Computed values

β-Si3N4(0001) (Cl: 6.0 nm⁻², NH: 6.0 nm⁻²), etch step (*N)SiCl3 + Cl2(g) → *NCl + SiCl4(g) (Cl2 breaking the last Si-N back bond; once the site has reacted with 2 HCl), 1.50 nm² cell; HSE06-D3(BJ)//r²SCAN+rVV10 (remark: r2SCAN+rVV10 missed its lab check on barriers; a lower path may exist; includes the strain of a crowded layer); ΔE‡ relative to the adsorbed reactants 2.38 eV; TS energy relative to isolated reactants 2.14 eV; reverse barrier from the adsorbed products 3.22 eV; max(E_later − E_earlier) over all pairs of states on the reaction pathway, desorption included 2.38 eV
slab of hexagonal wurtzite Al0.86B0.14N(0001) in contact on both sides with the Mo-terminated surface of short-circuited MoN(0001) electrodes, 8 cation planes thick, ordered alloy with zigzag chains of the rarer cation, NiAs-type MoN strained to fit the film, single domain; r²SCAN+rVV10 (remark: not checked against measurements; the electrode is strained by up to 6.4%; an interface reacted); fraction of the bulk out-of-plane polarization retained at the center of the film 101 %
cubic SrTiO3 (Pm-3m) doped with Sn on 12.5% of the Ti sites (2.1×10²¹ cm⁻³), periodic array of neutral dopants, at the undoped r2SCAN lattice, no spin-orbit coupling; DFT-r2SCAN (remark: not checked against measurements; forms that distort the whole host were lower); rms electron–defect scattering matrix element of the dopant multiplied by supercell volume Ω, for q = 0.80 Å⁻¹ at 0.09 eV from the conduction band edge 140 eV Å³
rutile TiO2, silver incorporated on the titanium sublattice (AgTi), charge -2, spin 1/2, about C2h symmetry, nucleus: O with 2 Ti at 1.81 to 1.85 Å and 1 Ag at 2.30 Å, 2.3 Å from the atom with the most spin, mean of 2 alike; PBEsol on HSE06 geometries (remark: the sign means little, as η is near 1); ¹⁷O NQCC 0.96 MHz
InN, bromine incorporated on the nitrogen sublattice (BrN); DFT-r2SCAN; distance between Br and its nearest neighbor In in the +2 charge state 2.66 angstrom; displacement of Br from the lattice site in charge state +2 0.12 angstrom
single interstitial Pt atom in a-Ti35Al15N50, relaxed from the largest voids, mean over sites; RPBE on r²SCAN geometries (remark: the same calculation in r2SCAN missed its lab check; a learned potential made the glass; other atoms move most in some hops; the glass settled further at some sites; single hops understate the barrier to diffusion); smallest single-jump activation barrier 1.36 eV; transition-state solution energy for the easiest hop, relative to bulk platinum 1.54 eV
HfSiO4 [I4_1/amd], pair made of silicon on the hafnium site and fluorine incorporated on the oxygen sublattice (SiHf–FO), charge 0, spin 1/2, about C1 symmetry; r²SCAN on HSE06 geometries; N↑ − N↓ summed over all F atoms 0.04 electrons; N↑ − N↓ summed over all Hf atoms 0.01 electrons; N↑ − N↓ summed over all O atoms 0.31 electrons; N↑ − N↓ summed over all Si atoms 0.65 electrons
gaseous CoCl2(thf)⁺, quintet, cation of: dichloro(tetrahydrofuran)cobalt; ωB97X-D3(BJ); net Hirshfeld charge on the Co atom 0.53 e; partial charge per Cl atom (Hirshfeld) -0.01 e; Hirshfeld charge on the tetrahydrofuran ligand 0.49 e; Hirshfeld spin on Co 2.92; Hirshfeld atomic spin population of each Cl 0.46; Hirshfeld spin population on the tetrahydrofuran ligand 0.16
In-Ga-Zn oxide (amorphous, 5:1:3 metal atomic ratio), O atom (bonded to 3 In and 1 Zn; 3.12 Å from the defect) at interstitial H (charge -1; as H on metal; nearest metals Zn at 1.7 Å, In at 1.9 Å, Zn at 2.5 Å, Ga at 2.9 Å and In at 3.2 Å); LAK on r²SCAN geometries (remark: such values missed their lab check; a learned potential made the glass; usually not the lowest form at this charge); electric quadrupole coupling constant C_Q of the O-17 nucleus 2.48 MHz
zinc blende Al0.75Sc0.25N with Ca on 4.17% of the cation sites and Hf on 4.17% of the cation sites, stress-free, one quasi-random Al32Sc12Hf2Ca2N48 cell; r²SCAN+rVV10; effective CN of Hf 4.0; mean bond length around Hf 2.048 angstrom; effective CN of N 3.8; mean bond length around N 1.951 angstrom
16-formula-unit rock-salt MgO supercell with 2 Ti_Mg and 2 V_Mg, lowest arrangement found, stress-free, space group C2/m, pseudocubic axes a ≤ b ≤ c; PBEsol on r²SCAN+rVV10 geometries (remark: this method missed its lab check); high-frequency dielectric constant along a 3.76; ion-clamped dielectric constant along b 3.70; clamped-ion dielectric constant in the c direction 3.62
O/Ge(100) at a coverage of 3.1 nm⁻² (substrate initially bare with p(2×2) buckled dimers), recoil ejection of O from the surface, kick along the outward normal to the O atom, which has 2 O-Ge bonds to the surface and lies 0.13 Å below the highest atom, 1.28 nm² cell at 0 K, one trajectory after a recoil of 7.963 eV; r²SCAN molecular dynamics; perpendicular kinetic energy E_⊥ of O at 66.34 fs 0.66 eV; perpendicular kinetic energy E_⊥ of O at 86.48 fs 0.49 eV
GaN(10-10), with one NH2 on each top Ga and one H on each top N, reaction N-GaMe2* + NH3 + NH3 → N-GaMe(NH2)* + CH4 + NH3 (co-reactant's ligand exchange; following N-H* + GaMe3 → N-GaMe2* + CH4; the grafted Ga is bonded to one N and one NH2 of the surface), 0.99 nm² cell; RPBE//r²SCAN+rVV10 (remark: not checked against measurements); binding energy of both co-adsorbed molecules before reaction, negative if bound -0.10 eV; energy of the separated products relative to the separated reactants -0.58 eV; reaction energy ΔE at the best site sampled, with reactants and products at infinite separation -0.70 eV; reaction energy ΔE_r before product desorption, referenced to the separated reactants -0.61 eV; desorption energy of both gaseous products 0.03 eV
Rh [Fm-3m], solute element Mo at the (111)-oriented free surface, unreconstructed, with the B step (close-packed, with a triangular microfacet), on the vicinal (332) surface with terraces 12.3 Å wide, one Mo per 8.0 Å of step; RPBE on rescaled PBEsol geometries (remark: the same calculation in r2SCAN+rVV10 missed its lab check; a single point with large forces left, so relaxing it would change the energy); step binding energy (most stable step site vs. most stable terrace site, positive if the step is favored) 0.48 eV; change in step formation energy per unit length when Mo moves from a terrace site to a step site -59 meV/Å; log10 of the step-to-terrace site occupancy ratio (most stable site of each, dilute Boltzmann estimate at 25 °C) 8.1; log10 of the step-to-terrace site occupancy ratio (most stable site of each, dilute Boltzmann estimate at 200 °C) 5.1; log10 of the step-to-terrace site occupancy ratio (most stable site of each, dilute Boltzmann estimate at 400 °C) 3.6
substitutional B on Si sites at the MoSi2(110)/TaN(0001) interface (tetragonal MoSi2, Ta-terminated WC-type TaN), substituting for Si 0.6 Å from the interface plane, one solute atom per 0.71 nm², matched at 4:9 surface cells, rotated by 0.1°, TaN strained by 2.8% and 2.5%; DFT-r2SCAN (remark: not checked against measurements; an idealized interface, with no sites tried inside the TaN); ΔE_seg from a substitutional site in bulk MoSi2 (negative = attractive) -0.48 eV
the reaction HCOOH* → HCO* + OH* on Ru(0001) precovered with 1.9 chd per nm², 1.59 nm² cell, chd: 1,3-cyclohexadiene; r²SCAN+rVV10//rev-vdW-DF2 (remark: the same calculation in rev-vdW-DF2 missed its lab check on clean surfaces' barriers; the clean surface's cell may differ in width); change in transition-state energy from the clean surface, with both energies relative to the gas 0.13 eV
alpha-Al2O3 [R-3c], Ca on Al's site next to Ge on Al's site, charge -1, spin 1/2, about C3 symmetry, nucleus: Al with 6 O at 1.84 to 1.99 Å, 3.51 Å from the atom with the most spin, mean of 3 alike; r²SCAN on HSE06 geometries (remark: this charge is never the stable one); aluminum-27 nuclear quadrupole coupling eQV_zz/h 2.80 MHz; ∫(ρ↑ − ρ↓) dV over the atom's Voronoi cell 0.003 electrons
ordered AlSb0.125As0.875 [F-43m], phosphorus incorporated on the antimony sublattice (PSb), an ordered alloy; DFT-HSE06; distance between P and its nearest neighbor Al in the 0 charge state 2.39 angstrom; displacement of P from the lattice site in charge state 0 0.00 angstrom
(10-10)-oriented LaCl3 surface, reaction La(tfac)* + Cl* + Htfac(g) → La(tfac)2* + HCl(g) (tfac = trifluoroacetylacetonate) at a top La atom (originally bonded to 8 Cl), 1.96 nm² cell; HSE06-D3(BJ)//r²SCAN+rVV10 (remark: not checked against measurements); ΔE of ligand uptake -0.05 eV
4H-SiC [P63mc], Al on Si's site next to vanadium (V, which isn't a vacancy) on Si's site, 4H polytype, charge -1, spin 1/2, on the hexagonal site of Si and the quasi-cubic site of Si, about Cs symmetry, nucleus: C with 3 Si at 1.87 Å and 1 V at 1.97 Å, 1.97 Å from the atom with the most spin, mean of 2 alike; DFT-HSE06; A(¹³C) principal value (smallest in magnitude) -15.9 MHz; principal ¹³C hyperfine coupling constant of intermediate magnitude -18.1 MHz; ¹³C hyperfine tensor eigenvalue with the largest absolute value -19.4 MHz; core-polarization contribution to the ¹³C isotropic hyperfine coupling constant 3.32 MHz
MgO [Fm-3m], Co on Mg's site, net spin 3 μB at charge 0 and 2 μB at charge -1; DFT-HSE06 (remark: such barriers missed their lab check, and real ones can be far lower); ΔE_b for electron capture, q = 0 (classical, from potential energy curves along the configuration coordinate) 0.01 eV; nonradiative electron capture barrier in the Marcus approximation, charge state 0 before capture 0.01 eV
HfO2 in the orthorhombic Pbcn structure with 3.12% Ba and 6.25% Nb substitution on the cation sublattice, stress-free, one quasi-random Hf29Nb2BaO64 cell; r²SCAN+rVV10; mean net Bader charge of Nb 2.89 e; mean net Bader charge of Hf 2.73 e; mean net Bader charge of Ba 1.56 e; mean net Bader charge of O -1.35 e
16-formula-unit rock-salt MgO supercell with 2 Y_Mg and 1 V_Mg, lowest arrangement found, stress-free, space group C2, pseudocubic axes a ≤ b ≤ c; PBEsol on r²SCAN+rVV10 geometries (remark: not checked against measurements); average oxygen Born charge along a -2.09 e; mean Born charge of oxygen in the b direction -2.08 e; Born effective charge along c averaged over all O ions -2.08 e
Cl_Cu substitutional defect at the Σ5(310)[001] STGB in fcc Cu, one Cl atom per 0.20 nm² of boundary, pulled along its normal at 0 K with the lateral lattice held, 40-site bicrystal 3.6 Å across at its narrowest with boundaries 12 Å apart, strain counted from the clean bicrystal's length, tension positive; DFT-r2SCAN (remark: not fully relaxed); normal stress under 12.75% tensile strain 6.2 GPa; normal stress under 13.5% tensile strain 4.8 GPa; normal stress under 15% tensile strain 5.3 GPa
reactant-side complex (gas-phase protolysis, Si(OCH3)4 + HCOOH → Si(OCH3)3(OCHO) + CH3OH), singlet; PW6B95-D3(BJ)//ωB97X-D3(BJ) (remark: not checked against measurements); H − H(separated reactants) at 298 K -32.7 kJ/mol
an antiparallel bilayer of H-WTe2 on ZrS2 with its upper layer shifted 5/6 of the cell's long diagonal from AbC CbC stacking, sites lettered from the bottom, anions in capitals, strained to a common lattice, AbC AcA is at 1/3; r²SCAN+rVV10 (remark: not checked against measurements; rough, as the gap is nearly or fully closed); energy relative to AbC AcA stacking 58.98 meV per unit cell; vertical distance between the nearest atomic planes of adjacent layers 3.613 angstrom; dipole potential step (upper vacuum relative to lower vacuum) 456.9 mV
layered hexagonal (held flat) GaN with Ca on 16.7% of the cation sites and Ti on 16.7% of the cation sites, clamped to the wurtzite phase's (0001) plane at +2% biaxial strain, one quasi-random Ga32Ca8Ti8N48 cell; r²SCAN+rVV10 (remark: not checked against measurements); energy difference from the wurtzite film, E − E_film(wurtzite) 284.4 meV per formula unit
gas-phase formation of HfH2(CH3O)2 and CH3OH from HfH(CH3O)3 and H2 by protonolysis; CCSD(T)//ωB97X-D3(BJ) (remark: the same calculation in ωB97M-V missed its lab check on transition metals' reaction enthalpies); enthalpy change of the reaction at 298 K 181.7 kJ/mol
gaseous ZrH2Cl2, name: dichlorodihydridozirconium; binary-encounter-Bethe (BEB) theory on G0W0 levels//ωB97X-D3(BJ) (remark: not checked against measurements); total electron-impact ionization cross section at 100 eV 11.6 Å²; total electron-impact ionization cross section at 200 eV 8.90 Å²; total electron-impact ionization cross section at 500 eV 5.10 Å²; total electron-impact ionization cross section at 1000 eV 3.06 Å²
a shorted capacitor of tetragonal (P4mm) PbZr0.5Ti0.5O3 (001) between Ir(001) electrodes, 16 cation planes thick, ending in (Zr,Ti)O2 below and PbO above, ordered alloy, fcc Ir strained to fit the film, abrupt single-domain model, polarized away from the top interface, planes counted from the interface that the polarization points away from; r²SCAN+rVV10 (remark: not checked against measurements); mean QTAIM charge of the cations in cation plane 1 1.36 e; mean QTAIM charge of the cations in cation plane 2 2.45 e; mean QTAIM charge of the cations in cation plane 3 1.40 e; mean QTAIM charge of the cations in cation plane 4 2.46 e; mean QTAIM charge of the cations in cation plane 5 1.40 e; mean QTAIM charge of the cations in cation plane 6 2.46 e
Al2O3 layer on the (0001) surface of GaN, Al atom (bonded to 1 H at 1.61 Å and 3 O at 1.71 to 1.80 Å; bonded to the added H; 4.3 Å into the amorphous Al2O3 from the interface at the Ga face (0001) of GaN) at interstitial H (charge -1; 3.3 Å into the amorphous Al2O3 from the interface at the Ga face (0001) of GaN) in a stack; HSE06 ΔSCF (remark: atoms' shifts narrowly missed their lab check; one small model of the interface; the glass has partly ordered; includes a wider rearrangement of the stack; the frozen core made Al's shifts 12% off in test molecules); Al 2p core-level shift relative to the same atom in the defect-free structure -0.56 eV
α-cristobalite SiO2(101) with 4.9 single silanols per nm², reaction O-Nb(OEt)4* + H2O → O-Nb(OH)(OEt)3* + EtOH (co-reactant's ligand exchange; following O-H* + Nb(OEt)5 → O-Nb(OEt)4* + EtOH; the grafted Nb is bonded to one O and one OH of the surface), 1.63 nm² cell; HSE06-D3(BJ)//r²SCAN+rVV10 (remark: r2SCAN+rVV10 missed its lab check on barriers); barrier height ΔE‡ referenced to the adsorbed reactant state 0.26 eV; TS energy relative to isolated reactants -0.54 eV; reverse barrier from the adsorbed products 0.23 eV